Crystal & Symmetry & Theory & Calculated minimum direct band gap [eV] \\
\hline
orthorhombic Sn2GeSiO8 & Cmm2, orthorhombic & PBEsol & 1.355 \\